DFT results

## triclinic Zr4N3 (P-1), phosphorus atom occupying a nitrogen lattice site (site 1 of 2), 1/12 substitution
DFT (PBEsol) results
density of states within about 0.4 eV of the Fermi level: 0.382 states/eV per atom

## orthorhombic Hf2Ti2NiPd (Pmn21)
hybrid DFT (HSE06) results
calculated band gap: 0.00 eV

## monoclinic BaMgB2O5 (C2), lanthanum atom occupying a barium lattice site, 1/6 substitution
DFT (PBEsol) results
substitution energy: 1.39 eV

## tetragonal LiBaOH (P4/nmm), neutral hydrogen vacancy, vs. pure elements, 32 atoms/cell
DFT (LDA) results
remark: doubtful: it includes the strain energy of another functional's geometry
formation energy: 1.44 eV

## tetragonal Ag2CdSnTe4 (I-42m), iodine atom occupying a tellurium lattice site, 1/16 substitution
DFT (r2SCAN) results
lattice constant a: 6.543 Å
lattice constant c: 12.90 Å
mean distance from the doped site to its 4 nearest neighbours: 3.066 Å
change in volume per atom: 1.474 %

## Ga6AlCN6 (C2), close pair
r2SCAN+D3(BJ)-ATM results
remark: doubtful
interaction energy of the pair (negative for attraction): -0.986 eV

## monoclinic Bi5S7 (C2/m), neutral bismuth vacancy (site 1 of 3), 36-atom supercell, Bi-rich conditions
DFT (PBEsol) results
formation energy: -0.43 eV

## trigonal Cd3STe2 (P3m1)
DFT (LDA) results
calculated gap between filled and empty levels: 0.000 eV

## cubic Zr3Al2O (P4132), (001)-oriented surface, 7.3 Å thick film
DFT (LDA) results
remark: doubtful: it includes the strain energy of another functional's geometry
surface energy: 2.11 J/m2

## orthorhombic CrAu5 (Cmmm), iron atom occupying a chromium lattice site, 1/4 substitution
DFT (LDA) results
remark: doubtful
spin polarisation near the Fermi level: 27.65 %

## orthorhombic Ta2NbGaN (Cmc21)
DFT (PBEsol) results
longitudinal speed of sound in a polycrystal: 5.455 km/s
transverse speed of sound in a polycrystal: 2.892 km/s
elastic Debye temperature: 398.0 K

## orthorhombic ordered SrTe2.5Se0.5 (Cmm2)
r2SCAN+rVV10 results
onset of strong absorption (10 per μm): 1.643 eV
reflectance at 589 nm: 44.31 %
refractive index at 589 nm: 4.436
extinction coefficient at 589 nm: 1.520
refractive index at 193 nm: 1.491
extinction coefficient at 193 nm: 1.854

## orthorhombic RhNi5In3Sn3 (Pmm2)
DFT (PBEsol) results
density of states within about 0.4 eV of the Fermi level: 0.501 states/eV per atom

## In3SbSe2 (I4/mmm), neutral Sb-on-In antisite (next to 1 Sb and 5 Se), 30-atom cell
DFT (r2SCAN) results
mean outward shift of the defect site's first shell of neighbours: -0.006 Å
largest shift of a host atom: 0.134 Å

## monoclinic InGa4Al (C2/m)
DFT (PBEsol) results
lattice constant a: 6.863 Å
lattice constant b: 4.807 Å
lattice constant c: 7.162 Å
density: 5.994 g/cm³
mean distance to the nearest neighbour: 2.685 Å
β of the conventional cell: 99.38 °

## Hf2ZrCo3 (P4/mmm), (110) surface, 8.8 Å film
DFT (PBEsol) results
surface energy: 1.79 J/m2

## FeAsO4 (P-1)
DFT (r2SCAN) results
lattice constant a: 5.301 Å
lattice constant b: 5.397 Å
lattice constant c: 6.509 Å

## tetragonal CuAlTe2 (copper aluminium ditelluride) (I-42d), nickel atom occupying an aluminum lattice site, x_Ni = 25%
MGGAC results
calculated widest gap near the Fermi level: 1.590 eV
calculated gap between filled and empty levels: 0.000 eV
measured: undoped CuAlTe2 (chalcopyrite, I-42d): band gap = 2.06 eV (300 K)

## HfAu5 (C2/m)
MACE-MPA-0 (machine-learned potential) results
volume: 18.4 Å³/atom

## La3ScO6 (Amm2), neutral Sc-on-La antisite (site 2 of 2), 30-atom cell
HISS results
calculated widest gap near the Fermi level: 5.527 eV
calculated gap between filled and empty levels: 5.527 eV

## rhombohedral Lu8C3N (R-3m)
hybrid DFT (HSE06) results
formation energy: -0.66 eV/atom

## orthorhombic perovskite scandium orthoaluminate, (100)-oriented surface, 10.4 Å thick film
r2SCAN+D3(BJ) results
electron affinity: 2.94 eV

## monoclinic Ag2B2SSe3 (C2), (100)-oriented surface, 4.5 Å thick film
hybrid DFT (HSE06) results
calculated smallest direct gap: 1.943 eV

## Nb5Ni, (010) surface slab, around 13 Å thick, {110} surface in the parent cubic setting
DFT (r2SCAN) results
density of states within about 0.2 eV of the Fermi level: 1.139 states/eV per atom

## SrS3 (P-421m), (100) surface, 6.7 Å film
DFT (LDA) results
ionization energy: 5.53 eV

## hexagonal ScZrSnC (P63mc), (11-20)-oriented surface, 8.3 Å thick film
DFT (PBEsol) results
density of states within about 0.2 eV of the Fermi level: 0.651 states/eV per atom

## rhombohedral VMo6 (R-3m)
r2SCAN+SOC results
density of states within about 0.2 eV of the Fermi level: 0.496 states/eV per atom

## monoclinic Zr4CS (P2/m)
DFT (PBEsol) results
elastic Debye temperature: 367.0 K

## Sm2O2S (P-3m1)
hybrid DFT (HSE06) results
largest spin moment on one atom: 4.886 μB

## monoclinic YClBr2 (C2/m)
DFT (LDA) results
remark: doubtful: it includes the strain energy of another functional's geometry
formation energy: -2.31 eV/atom

## cubic NbCr (Pm-3m)
DFT (PBEsol) results
remark: without LO-TO splitting
highest zone-center phonon frequency: 280 cm-1

## trigonal HfZrSbAs (P-3m1)
PET-MAD-S 1.6 (machine-learned potential) results
bulk modulus: 108 GPa